Computed values

| crystal | system | theory | remark | lg(r_net / s⁻¹) per site, competing pathways excluded, T = 150 °C | lg(r_net / s⁻¹) per site, competing pathways excluded, T = 250 °C | lg(r_net / s⁻¹) per site, competing pathways excluded, T = 350 °C | lg(r_net / s⁻¹) per site, competing pathways excluded, T = 450 °C |
|---|---|---|---|---|---|---|---|
| a-SiO2 in the dried state (surface concentration of free OH: 1.4/nm²) with Si sites that are strained and exposed | reaction SiH3Cl → SiH3* + Cl*, 1.45 nm² supercell, gas pressure 10 Pa | transition-state theory on optB88-vdW//r2SCAN+rVV10 | r2SCAN+rVV10 missed its lab check on sticking probabilities; one patch of a glass that a learned potential made; the slab has a lower form | -1.6 | -1.2 | -0.9 | -0.7 |